Computed values

Q: What does HSE06 ΔSCF on r2SCAN geometries give for B_Al-Si_Al in wurtzite aluminum nitride (P63mc) (charge -1, atom: B with 3 N at 1.66 to 1.68 Å and 2 Al at 2.19 to 2.21 Å, part of the defect) (remark: such values missed their lab check, which had only other elements)?
A: The ΔEB(B 1s) relative to B_Al (q = 0) is -3.25 eV.